DFT results

We ran DFT (r2SCAN) on Al1 Ba1 Co1 Zn1 in R3m (+3% biaxial strain in the (11-20) plane) (remark: doubtful) and found that its strain energy is 13.30 meV/atom. When bixbyite In₂O₃ in Ia-3 (+0.75% biaxial strain in the (111) plane) is calculated with DFT-PBEsol, the strain energy is 1.008 meV/atom and the mean in-plane stress (negative in compression) is 1.781 GPa. We ran SevenNet-0 (machine-learned potential) on Co8 Cr1 in I4/mmm (+0.8% uniaxial strain along [100]) and found that its strain energy is 0.276 meV/atom and its σ_uniaxial (tensile > 0) is 1.060 GPa. When θ-Al₂O₃ (+3.6% uniaxial strain along [100], other dimensions held) is calculated with DFT-PBEsol (remark: doubtful: two programs disagree under PBEsol), the strain energy is 9.478 meV/atom. We ran PET-OMAD-S (machine-learned potential) on spinel MgTi₂O₄ (-1.2% uniaxial strain along [111]) and found that its strain energy is 0.599 meV/atom and its σ_uniaxial (tensile > 0) is -1.361 GPa. We ran PET-OMat-S (machine-learned potential) on Au1 Sb1 Zn1 in P6₃mc (+1.5% biaxial strain in the (0001) plane) and found that its strain energy is 3.083 meV/atom and its mean in-plane stress (negative in compression) is 1.108 GPa. When Mg2 O6 Sb1 Y1 in R3 (+2.4% shear strain between [0001] and [1-100]) is calculated with DFT-PBEsol, the strain energy is 1.753 meV/atom and the shear stress σs is 1.981 GPa. We ran DFT (LDA) on hexagonal La₂O₂S (+4.5% biaxial strain in the (0001) plane) and found that its strain energy is 43.20 meV/atom and its mean in-plane stress (negative in compression) is 7.435 GPa. When Cd7HgS7Se in R3m (+2% uniaxial strain along [0001]) is calculated with Stillinger-Weber (force field), the strain energy is 3.222 meV/atom and the σ_uniaxial (tensile > 0) is 2.054 GPa. When Ca1 H6 Ir1 Na1 in P4/nmm (+1.6% biaxial strain in the (001) plane, other dimensions held) is calculated with DFT (r2SCAN), the strain energy is 1.588 meV/atom and the mean in-plane stress (negative in compression) is 1.679 GPa. We ran PET-OMAD-S+D3(BJ) (machine-learned potential) on Ag2TeCl6 in R-3 (+0.5% biaxial strain in the (11-20) plane) and found that its strain energy is 0.118 meV/atom and its mean in-plane stress (negative in compression) is 0.154 GPa. When Al4 Cu5 in I4/mmm (-3% uniaxial strain along [100]) is calculated with MACE-MPA-0 (machine-learned potential), the strain energy is 5.020 meV/atom and the σ_uniaxial (tensile > 0) is -4.299 GPa.